Computed values

compound, space group, case, functional, result
Co4Fe5Ni, "P4/mmm, no. 123", "(110) facet, slab thickness = 7.9 Å", DFT-r2SCAN, density of states within about 0.2 eV of the Fermi level 0.453 states/eV per atom; spin polarisation near the Fermi level -47.47 %; largest spin moment on one atom 3.138 μB
Al2Co, "P2/m, no. 10", "(001) facet, slab thickness = 12.7 Å", RPBE, density of states within about 0.2 eV of the Fermi level 0.603 states/eV per atom
CoNiSi2, "Pmc21, no. 26", "(010) facet, slab thickness = 5.8 Å", DFT (LDA), density of states within about 0.2 eV of the Fermi level 0.739 states/eV per atom
Ag3Au, "R-3m, no. 166", -, DFT (LDA), density of states within about 0.2 eV of the Fermi level 0.261 states/eV per atom; mean Fermi velocity 13.71 10⁵ m/s
Al4TiW, "Amm2, no. 38", "(010) facet, slab thickness = 5.8 Å", DFT-PBE, density of states within about 0.2 eV of the Fermi level 0.822 states/eV per atom
CoGe6NiRu, "Imm2, no. 44", "(110) facet, slab thickness = 13.1 Å", rev-vdW-DF2, density of states within about 0.2 eV of the Fermi level 0.491 states/eV per atom
elemental tantalum, "Im-3m, no. 229", "(110) facet, slab thickness = 9.3 Å", DFT-PBEsol, density of states within about 0.2 eV of the Fermi level 1.280 states/eV per atom
Co3Mo, "Pm-3m, no. 221", -, DFT-PBE, density of states within about 0.2 eV of the Fermi level 0.760 states/eV per atom; mean Fermi velocity 2.512 10⁵ m/s; spin polarisation near the Fermi level -8.56 %; largest spin moment on one atom 0.292 μB